Calculated properties

With SevenNet-0+D3(BJ) (machine-learned potential), we obtain for Sc4Zr2TiO12 (space group R-3) a shear modulus (Hill average) of 83.15 GPa, a Young's modulus (Hill average) of 215.7 GPa, an elastic constant C11 of 336.2 GPa, an elastic constant C12 of 164.8 GPa, an elastic constant C13 of 131.3 GPa and an elastic constant C33 of 177.5 GPa. With MACE-MPA-0 (machine-learned potential), we obtain for Tl3AsSe2S (space group Cm) a shear modulus (Hill average) of 3.39 GPa, a Young's modulus (Hill average) of 9.17 GPa, a highest zone-centre vibration of the computed cell of 314.4 cm⁻¹, an energy of mixing from Tl3AsSe3 and Tl3AsS3 in the R3m structure of 2.031 meV/atom, a Poisson's ratio (Hill average) of 0.352 and a longitudinal speed of sound in a polycrystal of 1.490 km/s. With Stillinger-Weber (force field), we obtain for HgZn7Se4S4 (space group Pm) a shear modulus (Hill average) of 32.44 GPa, a Young's modulus (Hill average) of 85.64 GPa, a highest zone-centre vibration of the computed cell of 440.3 cm⁻¹ and an energy of mixing from HgZn7S8 and HgZn7Se8 in the Pm structure of 7.684 meV/atom. With PET-MAD-S 1.6 (machine-learned potential), we obtain for Pd2GeSi (space group Pmc21) a shear modulus (Hill average) of 56.88 GPa, a Young's modulus (Hill average) of 149.4 GPa and a highest zone-centre vibration of the computed cell of 333.6 cm⁻¹. Calculations on SrMgSe2 (space group P4/mmm) with PET-OMAD-S (machine-learned potential) yield a shear modulus (Hill average) of 31.00 GPa, a Young's modulus (Hill average) of 77.84 GPa, an elastic constant C11 of 92.73 GPa, an elastic constant C12 of 45.46 GPa, an elastic constant C13 of 21.10 GPa and an elastic constant C33 of 116.8 GPa. Calculations on BaMg2N2 (space group P2/m) with PET-OMAD-S (machine-learned potential) yield a shear modulus (Hill average) of 41.71 GPa, a Young's modulus (Hill average) of 102.8 GPa, a Poisson's ratio (Hill average) of 0.232, a longitudinal speed of sound in a polycrystal of 5.504 km/s, a transverse speed of sound in a polycrystal of 3.250 km/s and an elastic Debye temperature of 409.1 K. Calculations on NaAg3Li4S4 (space group P-43m) with SevenNet-0 (machine-learned potential) yield a shear modulus (Hill average) of 13.23 GPa, a Young's modulus (Hill average) of 36.16 GPa, a highest zone-centre vibration of the computed cell of 282.7 cm⁻¹, an energy of mixing from NaLiS and AgLiS in the F-43m structure of -8.424 meV/atom, a Poisson's ratio (Hill average) of 0.367 and a longitudinal speed of sound in a polycrystal of 4.123 km/s. With MACE-MPA-0+D3(BJ) (machine-learned potential), we obtain for Bi2TeSSe (space group Pm) a shear modulus (Hill average) of 15.48 GPa, a Young's modulus (Hill average) of 39.89 GPa, a highest zone-centre vibration of the computed cell of 218.7 cm⁻¹ and an energy of mixing from Bi2Te2Se and Bi2S2Se in the P2/m structure of 24.44 meV/atom. With SevenNet-0+D3(BJ) (machine-learned potential), we obtain for CdInAlO4 (space group R3m) a shear modulus (Hill average) of 31.61 GPa, a Young's modulus (Hill average) of 88.76 GPa, an elastic constant C11 of 198.0 GPa, an elastic constant C12 of 117.2 GPa, an elastic constant C13 of 127.4 GPa and an elastic constant C33 of 263.0 GPa. With PBE, we obtain for Ir2GeSi (space group P21) a shear modulus (Hill average) of 65.48 GPa and a Young's modulus (Hill average) of 179.1 GPa. With PET-OMAD-S (machine-learned potential), we obtain for Al5InP5As (space group R3) a shear modulus (Hill average) of 37.79 GPa, a Young's modulus (Hill average) of 97.46 GPa, an elastic constant C11 of 131.3 GPa, an elastic constant C12 of 56.85 GPa, an elastic constant C13 of 42.04 GPa and an elastic constant C33 of 150.4 GPa. With PET-MAD-S 1.6 (machine-learned potential), we obtain for AlGa3As3Sb (space group Pmm2) a shear modulus (Hill average) of 38.11 GPa, a Young's modulus (Hill average) of 94.68 GPa, a highest zone-centre vibration of the computed cell of 352.7 cm⁻¹, an energy of mixing from Al4As3Sb and Ga4As3Sb in the Pmm2 structure of -9.367 meV/atom, a Poisson's ratio (Hill average) of 0.242 and a Vickers hardness (empirical estimate) of 5.755 GPa. With SevenNet-l3i5+D3(BJ) (machine-learned potential), we obtain for ScAlO3 (space group R32) a shear modulus (Hill average) of 100.0 GPa, a Young's modulus (Hill average) of 258.0 GPa, an elastic constant C11 of 366.4 GPa, an elastic constant C12 of 161.6 GPa, an elastic constant C13 of 125.0 GPa and an elastic constant C33 of 300.4 GPa. In experiments on ScAlO3 (perovskite, Pnma), the shear modulus is 140 GPa (isotropic aggregate). With PET-MAD-S 1.6 (machine-learned potential), we obtain for Pd3Cu3In2 (space group Pmm2) a shear modulus (Hill average) of 40.62 GPa, a Young's modulus (Hill average) of 109.9 GPa and a Poisson's ratio (Hill average) of 0.353. With PET-OMAD-S+D3(BJ) (machine-learned potential), we obtain for Zn2PBr (space group R3m) a shear modulus (Hill average) of 17.75 GPa, a Young's modulus (Hill average) of 46.90 GPa, an elastic constant C11 of 106.8 GPa, an elastic constant C12 of 52.45 GPa, an elastic constant C13 of 14.63 GPa and an elastic constant C33 of 54.82 GPa. With r²SCAN, we obtain for zinc-blende GeC (space group F-43m) a shear modulus (Hill average) of 159.1 GPa, a Young's modulus (Hill average) of 375.4 GPa, an elastic constant C11 of 344.4 GPa, an elastic constant C12 of 120.8 GPa, an elastic constant C44 of 201.6 GPa and a Poisson's ratio (Hill average) of 0.180. With PET-MAD-S 1.6 (machine-learned potential), we obtain for Cd12S10TeSe (space group P1) a shear modulus (Hill average) of 15.42 GPa, a Young's modulus (Hill average) of 42.44 GPa, a highest zone-centre vibration of the computed cell of 295.5 cm⁻¹, an energy of mixing from Cd6S5Se and Cd6S5Te in the Cm structure of 0.115 meV/atom, a Poisson's ratio (Hill average) of 0.376 and a longitudinal speed of sound in a polycrystal of 3.969 km/s. With MACE-MPA-0+D3(BJ) (machine-learned potential), we obtain for NaAgCO3 (space group P63/mmc) a shear modulus (Hill average) of 13.52 GPa, a Young's modulus (Hill average) of 37.26 GPa, an elastic constant C11 of 126.2 GPa, an elastic constant C12 of 73.58 GPa, an elastic constant C13 of 26.18 GPa and an elastic constant C33 of 44.13 GPa. Calculations on Ga4ScAlN6 (space group Cm) with r2SCAN+D3(BJ) yield a shear modulus (Hill average) of 91.07 GPa, a Young's modulus (Hill average) of 235.7 GPa, a highest zone-centre vibration of the computed cell of 750.6 cm⁻¹, an energy of mixing from Ga2AlN3 and Ga2ScN3 in the Cm structure of 8.496 meV/atom, a Poisson's ratio (Hill average) of 0.294 and a longitudinal speed of sound in a polycrystal of 7.748 km/s. With SevenNet-l3i5 (machine-learned potential), we obtain for KRb3Ta4O12 (space group Cm) a shear modulus (Hill average) of 26.09 GPa, a Young's modulus (Hill average) of 68.76 GPa, a highest zone-centre vibration of the computed cell of 848.2 cm⁻¹, an energy of mixing from RbTaO3 and KTaO3 in the C2/m structure of -0.182 meV/atom, a Poisson's ratio (Hill average) of 0.318 and a longitudinal speed of sound in a polycrystal of 4.071 km/s. With PBE, we obtain for PbSnSSe (space group Pmm2) a shear modulus (Hill average) of 16.75 GPa, a Young's modulus (Hill average) of 44.14 GPa and a Poisson's ratio (Hill average) of 0.318. Calculations on TaNbC2 (space group P4/mmm) with PET-OMat-S (machine-learned potential) yield a shear modulus (Hill average) of 167.2 GPa, a Young's modulus (Hill average) of 423.3 GPa and an energy of mixing from TaC and NbC in the Fm-3m structure of -2.468 meV/atom. Calculations on Fe2CoNi (space group I-4m2) with MEAM (force field) yield a shear modulus (Hill average) of 67.26 GPa, a Young's modulus (Hill average) of 181.2 GPa, an elastic constant C11 of 246.3 GPa, an elastic constant C12 of 181.2 GPa, an elastic constant C13 of 167.8 GPa and an elastic constant C33 of 247.7 GPa. With MACE-MPA-0 (machine-learned potential), we obtain for TaNbN2 (space group Pmm2) a shear modulus (Hill average) of 174.5 GPa and a Young's modulus (Hill average) of 458.5 GPa. Calculations on InScN2 (space group Pmmn) with PET-MAD-S 1.6 (machine-learned potential) yield a shear modulus (Hill average) of 117.2 GPa, a Young's modulus (Hill average) of 292.2 GPa, a highest zone-centre vibration of the computed cell of 593.9 cm⁻¹, a Poisson's ratio (Hill average) of 0.247, a longitudinal speed of sound in a polycrystal of 7.304 km/s and a transverse speed of sound in a polycrystal of 4.234 km/s. With MACE-MPA-0 (machine-learned potential), we obtain for CoNi2Cu2 (space group I4/mmm) a shear modulus (Hill average) of 86.96 GPa, a Young's modulus (Hill average) of 225.7 GPa, an elastic constant C11 of 322.8 GPa, an elastic constant C12 of 84.58 GPa, an elastic constant C13 of 146.2 GPa and an elastic constant C33 of 274.6 GPa. Calculations on SiGe5N8 (space group I-4) with PET-OMat-S+D3(BJ) (machine-learned potential) yield a shear modulus (Hill average) of 107.5 GPa, a Young's modulus (Hill average) of 273.5 GPa, a highest zone-centre vibration of the computed cell of 862.4 cm⁻¹ and an energy of mixing from Ge3N4 and Si3N4 in the I-43d structure of 3.616 meV/atom. With EAM (force field), we obtain for Ni3Al4 (space group C2/m) a shear modulus (Hill average) of 42.03 GPa and a Young's modulus (Hill average) of 114.2 GPa. With LDA, we obtain for GeBi2Sb2Te7 (space group P3m1) a shear modulus (Hill average) of 28.68 GPa, a Young's modulus (Hill average) of 70.52 GPa, an elastic constant C11 of 89.26 GPa and an elastic constant C12 of 19.92 GPa. With PET-OMAD-S (machine-learned potential), we obtain for Pd4TeSe7 (space group P3m1) a shear modulus (Hill average) of 21.11 GPa, a Young's modulus (Hill average) of 57.65 GPa, a highest zone-centre vibration of the computed cell of 221.3 cm⁻¹, an energy of mixing from PdTe2 and PdSe2 in the P-3m1 structure of 2.489 meV/atom, a Poisson's ratio (Hill average) of 0.365 and a longitudinal speed of sound in a polycrystal of 3.576 km/s. Calculations on Hf3ZrSi4S4 (space group I4mm) with PBE (remark: doubtful) yield a shear modulus (Hill average) of 84.93 GPa, a Young's modulus (Hill average) of 208.9 GPa, a Poisson's ratio (Hill average) of 0.230, a longitudinal speed of sound in a polycrystal of 5.834 km/s, a transverse speed of sound in a polycrystal of 3.455 km/s and an elastic Debye temperature of 444.3 K. Calculations on MgZnGa4O8 (space group F-43m) with GFN1-xTB (tight binding) yield a shear modulus (Hill average) of 37.73 GPa, a Young's modulus (Hill average) of 100.1 GPa, a highest zone-centre vibration of the computed cell of 522.6 cm⁻¹, an energy of mixing from MgGa2O4 and ZnGa2O4 in the Fd-3m structure of -6.128 meV/atom, a Poisson's ratio (Hill average) of 0.327 and a longitudinal speed of sound in a polycrystal of 5.313 km/s.